Simulation summary

PBE+D4 gives Cd on the Li site in Ag2Li (P-3m1) (on 1 of 9 sublattice sites) (remark: doubtful: it includes the strain energy of another functional's geometry) a substitutional energy of -0.16 eV.
LDA predicts that Ni on the Li site in half-Heusler ZnLiP (on 1 of 16 sublattice sites) has a substitutional energy of 1.90 eV.
LDA predicts that F on the O site (3-fold site) in manganite (HMnO2) (on 1 of 16 sublattice sites) (remark: doubtful: it includes the strain energy of another functional's geometry) has a substitutional energy of 0.27 eV.
SevenNet-0 (machine-learned potential) predicts that Mg on the Ag site (site 2 of 2) in Cu3Ag3N2 (P-4m2) (on 1 of 12 sublattice sites) has a substitutional energy of -1.68 eV.
LAK gives Al substituting for Ge (site 1 of 2) in HfZrGe2O8 (I-4m2) (1 in 6) (remark: doubtful: it includes the strain energy of another functional's geometry) a substitutional energy of -1.03 eV.
PBEsol predicts that Sb on the Sn site in SnNiCuAg (F-43m) (on 1 of 8 sublattice sites) has a substitutional energy of 0.29 eV.
PBEsol gives Zr on the Sn site in cubic SnBaO3 (Pm-3m) (on 1 of 7 sublattice sites) a substitutional energy of -5.81 eV.
PET-OMat-S+D3(BJ) (machine-learned potential) predicts that Se substituting for I in β-AgI (P63mc) (1 in 18) has a substitutional energy of 1.13 eV.
PET-OMat-S (machine-learned potential) predicts that P substituting for C (site 6 of 8) in HfSiC2 (P1) (1 in 16) has a substitutional energy of -0.12 eV.
PET-OMAD-S (machine-learned potential) gives Se on the S site (next to 1 Cd and 3 Hg) in HgCdS2 (P3m1) (on 1 of 18 sublattice sites) a substitutional energy of 0.06 eV.
PBE gives Al on the Zn site in ZnCdMgO3 (P3m1) (on 1 of 4 sublattice sites) (remark: doubtful) a substitutional energy of -2.62 eV.
PBEsol gives O on the N site in AlTi2N (P63/mmc) (on 1 of 8 sublattice sites) a substitutional energy of -1.12 eV.
LDA predicts that Cd on the In site (6-fold site) in GaIn2SeS3 (P3m1) (on 1 of 8 sublattice sites) has a substitutional energy of -0.61 eV.
vdW-DF-cx predicts that Ga on the C site in CdCaC2O6 (R-3) (on 1 of 8 sublattice sites) (remark: doubtful: it includes the strain energy of another functional's geometry) has a substitutional energy of 2.62 eV.
LDA gives As on the Pb site (6-fold site) in Pb2Rh3Se2 (R-3m) (on 1 of 8 sublattice sites) (remark: doubtful: it includes the strain energy of another functional's geometry) a substitutional energy of 0.65 eV.
PET-MAD-S 1.6 (machine-learned potential) gives S substituting for N in Cu4SnN4 (P-43m) (1 in 16) a substitutional energy of -1.92 eV.